Computed values

cubic diamond (carbon), Be-N pair (Be_C–N_C), charge 0, spin 1/2, about Cs symmetry by r²SCAN on HSE06 geometries -> net spin on all the Be atoms 0.10 electrons, net spin on all the C atoms 0.90 electrons, net spin on all the N atoms 0.00 electrons
wurtzite gallium nitride (P63mc, No. 186), Fe-Be pair (Fe_Ga–Be_i), charge +1, spin 2, about Cs symmetry by r²SCAN on HSE06 geometries -> net spin on all the Be atoms -0.01 electrons, net spin on all the Fe atoms 3.48 electrons, net spin on all the Ga atoms 0.09 electrons, net spin on all the N atoms 0.44 electrons
bixbyite indium oxide, substitutional Be on the In site, charge +1, spin 1, on the In site with 6 O at a mean 2.19 Å, about C1 symmetry by r²SCAN on HSE06 geometries (remark: a lower, rearranged state exists) -> net spin on all the Be atoms -0.01 electrons, net spin on all the In atoms -0.05 electrons, net spin on all the O atoms 2.06 electrons
c-silicon, interstitial Be, charge +1, spin 1/2, about D3d symmetry by HSE06 hybrid DFT -> net spin on all the Be atoms 0.36 electrons, net spin on all the Si atoms 0.64 electrons